Simulation summary

* V2Fe4H (space group P4/mmm): DFT (r2SCAN) root-mean-square Fermi velocity 4.06 10⁵ m/s, excess of the majority spin's squared plasma frequency over the minority's 2.6 eV²
* Pd3HgPbSe2 (space group #166): DFT (r2SCAN) root-mean-square Fermi velocity 4.37 10⁵ m/s, ratio of the middle to the lowest plasma frequency 1.2
* BaPtP (space group #187): DFT (r2SCAN) root-mean-square Fermi velocity 6.77 10⁵ m/s, ratio of the middle to the lowest plasma frequency 5.0
* Ni3Bi2Se2 (space group C2/m): DFT (r2SCAN) root-mean-square Fermi velocity 5.50 10⁵ m/s, ratio of the middle to the lowest plasma frequency 1.2
* FeIr (space group #221): DFT (r2SCAN) root-mean-square Fermi velocity 3.05 10⁵ m/s
* PbSiP (space group #164): DFT (r2SCAN) root-mean-square Fermi velocity 8.78 10⁵ m/s, difference between the highest and the lowest plasma frequency in r2SCAN 3.68 eV
* Sr2PtN (space group #63): DFT (r2SCAN) root-mean-square Fermi velocity 4.23 10⁵ m/s, ratio of the highest to the middle plasma frequency in r2SCAN 5.6
* Ni3PdN (space group #221): DFT (r2SCAN) root-mean-square Fermi velocity 2.60 10⁵ m/s, excess of the majority spin's squared plasma frequency over the minority's 3.0 eV²
* HfZr3Fe8 (space group #160): DFT (r2SCAN) root-mean-square Fermi velocity 3.31 10⁵ m/s, excess of the majority spin's squared plasma frequency over the minority's -0.1 eV²
* MoCoP (space group Pnma): DFT (r2SCAN) root-mean-square Fermi velocity 2.62 10⁵ m/s
* ScCrC2 (space group #59): DFT (r2SCAN) root-mean-square Fermi velocity 3.48 10⁵ m/s
* W3NiP2 (space group P21/m): DFT (r2SCAN) root-mean-square Fermi velocity 2.97 10⁵ m/s